Computed values

When FeRh2Cu (space group P4/mmm) is calculated with DFT (r2SCAN), the mean Bader charge (Fe) is 0.73 e, the mean Bader charge (Rh) is -0.45 e and the mean Bader charge (Cu) is 0.16 e. We ran DFT (r2SCAN) on the Mg-Zr-Rh compound MgZr₆Rh₅ (space group Immm) and found that its mean Bader charge (Mg) is 1.48 e, its mean Bader charge (Zr) is 1.42 e and its mean Bader charge (Rh) is -2.00 e. We ran DFT (r2SCAN) on YRh2Ge (space group I4/mmm) and found that its mean Bader charge (Y) is 1.61 e, its mean Bader charge (Rh) is -0.76 e and its mean Bader charge (Ge) is -0.09 e. We ran r²SCAN+U on MnAs2O6 (space group P-31m) and found that its mean Bader charge (Mn) is 1.64 e, its mean Bader charge (As) is 2.88 e and its mean Bader charge (O) is -1.23 e. When the Ca-Mg-Zn compound Ca₅MgZn₂ (space group I4/mcm) is calculated with DFT (r2SCAN), the mean Bader charge (Ca) is 1.21 e, the mean Bader charge (Mg) is -2.42 e and the mean Bader charge (Zn) is -1.83 e. When the La-Ga compound La₅Ga₃ (space group P4/ncc) is calculated with DFT (r2SCAN), the mean Bader charge (La) is 1.00 e and the mean Bader charge (Ga) is -1.66 e. We ran r²SCAN+rVV10 on C₂₄H₃₄Cl₂N₄NiO₄P₂S₄ (space group P-1) and found that its mean Bader charge (N) is -1.49 e, its mean Bader charge (H) is 0.07 e, its mean Bader charge (Ni) is 0.76 e, its mean Bader charge (C) is 0.18 e, its mean Bader charge (P) is 3.34 e and its mean Bader charge (O) is -1.37 e. When Ni₉InGe₂ (nickel indium germanide) (space group P4/mmm) is calculated with DFT (r2SCAN), the mean Bader charge (Ni) is -0.11 e, the mean Bader charge (In) is 0.55 e and the mean Bader charge (Ge) is 0.21 e. When Ti₂Pd₈Sb (titanium palladium antimonide) (space group C2/m) is calculated with DFT (r2SCAN), the mean Bader charge (Ti) is 1.57 e, the mean Bader charge (Pd) is -0.45 e and the mean Bader charge (Sb) is 0.50 e. We ran DFT (r2SCAN) on the Y-Co-Ga compound YCo₅Ga₇ (space group Imm2) and found that its mean Bader charge (Y) is 1.64 e, its mean Bader charge (Co) is -0.28 e and its mean Bader charge (Ga) is -0.03 e. We ran DFT (r2SCAN) on YZr₄N₆ (yttrium zirconium nitride) (space group Cmcm) and found that its mean Bader charge (Y) is 2.03 e, its mean Bader charge (Zr) is 2.24 e and its mean Bader charge (N) is -1.83 e. When BaAuCmSe₃ (space group Cmcm) is calculated with r²SCAN+rVV10, the mean Bader charge (Ba) is 1.46 e, the mean Bader charge (Au) is -0.22 e, the mean Bader charge (Cm) is 1.76 e and the mean Bader charge (Se) is -1.00 e. When CoIr2 (space group P-3m1) is calculated with DFT (r2SCAN), the mean Bader charge (Co) is 0.42 e and the mean Bader charge (Ir) is -0.21 e. We ran DFT (r2SCAN) on CsKBi2O4 (space group C2) and found that its mean Bader charge (Cs) is 0.82 e, its mean Bader charge (K) is 0.86 e, its mean Bader charge (Bi) is 1.69 e and its mean Bader charge (O) is -1.27 e. We ran DFT (r2SCAN) on PdTe (palladium telluride) (space group Imm2) and found that its mean Bader charge (Pd) is -0.15 e and its mean Bader charge (Te) is 0.15 e. We ran r²SCAN+rVV10 on Cs2RbAg2Br7 (space group I4/mmm) and found that its mean Bader charge (Cs) is 0.85 e, its mean Bader charge (Rb) is 0.87 e, its mean Bader charge (Ag) is 0.65 e and its mean Bader charge (Br) is -0.55 e. When CaB₂N₂H₁₀ (space group C2) is calculated with r²SCAN+rVV10, the mean Bader charge (Ca) is 1.59 e, the mean Bader charge (B) is 1.95 e, the mean Bader charge (N) is -1.50 e and the mean Bader charge (H) is -0.25 e. When LaMnSb₂ (lanthanum manganese antimonide) (space group P4/nmm) is calculated with r²SCAN+rVV10, the mean Bader charge (La) is 1.47 e, the mean Bader charge (Mn) is 0.51 e and the mean Bader charge (Sb) is -0.99 e. We ran DFT (r2SCAN) on the Sc-Au-Zn compound Sc₂AuZn₂ (space group I4mm) and found that its mean Bader charge (Sc) is 1.50 e, its mean Bader charge (Au) is -1.32 e and its mean Bader charge (Zn) is -0.84 e. When C₆H₅OF (space group P2₁) is calculated with r²SCAN+rVV10, the mean Bader charge (C) is 0.16 e, the mean Bader charge (H) is 0.19 e, the mean Bader charge (O) is -1.21 e and the mean Bader charge (F) is -0.70 e. We ran r²SCAN+U on AlCrUO₆ (aluminum chromium uranium oxide) (space group P-31c) and found that its mean Bader charge (Al) is 2.59 e, its mean Bader charge (Cr) is 1.91 e, its mean Bader charge (U) is 3.11 e and its mean Bader charge (O) is -1.27 e. We ran DFT (r2SCAN) on K₃NaAg₂H₆ (potassium sodium silver hydride) (space group P-3m1) and found that its mean Bader charge (K) is 0.80 e, its mean Bader charge (Na) is 0.84 e, its mean Bader charge (Ag) is -0.05 e and its mean Bader charge (H) is -0.53 e. When Er(IO₃)₃·2H₂O (space group P-1) is calculated with r²SCAN+rVV10, the mean Bader charge (Er) is 2.31 e, the mean Bader charge (H) is 0.64 e, the mean Bader charge (I) is 2.71 e and the mean Bader charge (O) is -1.18 e. When LaCu6Ga6 (space group Immm) is calculated with DFT (r2SCAN), the mean Bader charge (La) is 1.37 e, the mean Bader charge (Cu) is -0.22 e and the mean Bader charge (Ga) is -0.01 e. We ran r²SCAN+rVV10 on C₂₂H₂₄N₂NiO₈ (space group P-1) and found that its mean Bader charge (N) is -1.32 e, its mean Bader charge (H) is 0.27 e, its mean Bader charge (Ni) is 1.34 e, its mean Bader charge (C) is 0.23 e and its mean Bader charge (O) is -1.27 e. We ran r²SCAN+rVV10 on C₁₈H₁₀F₈N₂O₂ (space group C2/c) and found that its mean Bader charge (C) is 0.53 e, its mean Bader charge (H) is 0.08 e, its mean Bader charge (O) is -1.23 e, its mean Bader charge (N) is -1.28 e and its mean Bader charge (F) is -0.67 e. We ran DFT (r2SCAN) on the Rh-Ir-Pt compound Rh₄IrPt₃ (space group C2/m) and found that its mean Bader charge (Rh) is 0.17 e, its mean Bader charge (Ir) is -0.01 e and its mean Bader charge (Pt) is -0.22 e. When YIrAs (yttrium iridium arsenide) (space group P-62m) is calculated with DFT (r2SCAN), the mean Bader charge (Y) is 1.68 e, the mean Bader charge (Ir) is -0.87 e and the mean Bader charge (As) is -0.80 e. We ran r²SCAN+U on MgCoP2O7 (space group C2) and found that its mean Bader charge (Mg) is 1.79 e, its mean Bader charge (Co) is 1.50 e, its mean Bader charge (P) is 3.91 e and its mean Bader charge (O) is -1.59 e. We ran DFT (r2SCAN) on Pa₃P₄ (protactinium phosphide) (space group I-43d) and found that its mean Bader charge (Pa) is 1.83 e and its mean Bader charge (P) is -1.37 e. When TlCuPuSe3 (space group Cmcm) is calculated with r²SCAN+rVV10, the mean Bader charge (Tl) is 0.62 e, the mean Bader charge (Cu) is 0.35 e, the mean Bader charge (Pu) is 1.76 e and the mean Bader charge (Se) is -0.91 e. We ran DFT (r2SCAN) on V3Mn2Al3 (space group Immm) and found that its mean Bader charge (V) is 0.35 e, its mean Bader charge (Mn) is -0.65 e and its mean Bader charge (Al) is 0.08 e.